Simulation summary

reaction Ni(CH3N(CH2)CH2CH2N(CH3)CH3)* → Ni* + CH3N(CH2)CH2CH2N(CH3)CH3* on Al/Ni-terminated NiAl(110)
functional: harmonic transition-state theory on RPBE//rev-vdW-DF2
remark: the saddle has no imaginary mode on a rigid slab; DFT didn't follow the whole path
lg(k_fwd/s⁻¹) at 200 °C: 1.1
lg(k_fwd/s⁻¹) at 300 °C: 3.1
lg(k_fwd/s⁻¹) at 400 °C: 4.5
300 °C reverse rate constant per site at unit coverages, log10(k/s⁻¹): 10.1